Simulation summary

At the rVV10 level, a free-standing 2D crystal of monoclinic NbMoS3Se (space group Cm) (thickness 1 layer) shows an E_form of -0.9 eV/atom.
At the PBEsol level, Be4SiC3N8 (space group C2) shows an E_form of -0.7 eV/atom.
According to SCAN+rVV10, orthorhombic francium rubidium bromide (Fr4RbBr5) (space group Immm) (remark: doubtful: it includes the strain energy of another functional's geometry) has an E_form of -2.1 eV/atom.
According to LDA, monoclinic cadmium zinc oxide (CdZn6O7) (space group C2) (remark: doubtful: it includes the strain energy of another functional's geometry) has an E_form of -1.6 eV/atom.
According to PET-MAD-S 1.6+D3(BJ) (machine-learned potential), orthorhombic Sr2CdPAs (space group Cmc2_1) has an E_form of -1.1 eV/atom.
According to PET-OMAD-S+D3(BJ) (machine-learned potential), rhombohedral Y2CI2 (space group R-3m) has an E_form of -1.3 eV/atom.
At the PBEsol+D3(BJ) level, CaMgAu2 (space group R-3m) (remark: doubtful: it includes the strain energy of another functional's geometry) shows an E_form of -0.6 eV/atom.
At the r2SCAN level, monoclinic MgZnGeSi2O8 (space group Cm) shows an E_form of -2.5 eV/atom.
At the PET-OMat-S (machine-learned potential) level, hexagonal calcium palladium antimonide (Ca2Pd3Sb) (space group P6_3/mmc) shows an E_form of -0.8 eV/atom.
At the OFR2 level, orthorhombic intermetallic TaVMo (space group Imma) (remark: doubtful: it includes the strain energy of another functional's geometry) shows an E_form of -0.1 eV/atom.
According to PET-OMat-S (machine-learned potential), monoclinic potassium sodium zinc selenide (KNaZnSe2) (space group C2/c) has an E_form of -1.0 eV/atom.
According to r2SCAN, orthorhombic Hg2SnSiP4 (space group Ama2) has an E_form of 0.0 eV/atom.
At the r2SCAN+SOC level, tetragonal intermetallic MgLaSn (space group I4/mmm) shows an E_form of -0.7 eV/atom.
At the PET-OMAD-S (machine-learned potential) level, monoclinic ScAgTiSeS3 (space group C2/m) shows an E_form of -1.2 eV/atom.
At the r2SCAN+SOC level, monoclinic potassium tin hydride (KSnH) (space group P2_1/m) (remark: doubtful: it includes the strain energy of another functional's geometry) shows an E_form of -0.3 eV/atom.
According to r2SCAN, YRuSb2 (space group P4/nmm) has an E_form of -0.7 eV/atom.
According to PET-OMat-S (machine-learned potential), orthorhombic Mg2SSe (space group Pmn2_1) has an E_form of -1.3 eV/atom.
At the MS0 level, monoclinic TaHf2S4TeSe (space group Cm) (remark: doubtful: it includes the strain energy of another functional's geometry) shows an E_form of -1.1 eV/atom.
According to vdW-DF2, monoclinic SnGeSi7C3 (space group Cm) (remark: doubtful: it includes the strain energy of another functional's geometry) has an E_form of 0.5 eV/atom.
At the optB88-vdW level, tetragonal intermetallic Fe15GaAl4 (space group P4/mmm) (remark: doubtful: it includes the strain energy of another functional's geometry) shows an E_form of -0.2 eV/atom.
According to optB86b-vdW, monoclinic Mo2S2SeTe (space group C2/m) (remark: doubtful: it includes the strain energy of another functional's geometry) has an E_form of -0.7 eV/atom.
According to r2SCAN+D4, monoclinic Ga2Te3Se2 (space group C2/m) has an E_form of -0.4 eV/atom.
According to PET-MAD-S 1.6 (machine-learned potential), monoclinic Ru6Al4SiGe (space group C2/m) has an E_form of -0.7 eV/atom.
At the SevenNet-0 (machine-learned potential) level, orthorhombic intermetallic Zn2Ga3Al3 (space group Immm) shows an E_form of 0.0 eV/atom.